Computed values

Zr<sub>2</sub>RuZn (#123); DFT-PBEsol; K<sub>0</sub>: 149 GPa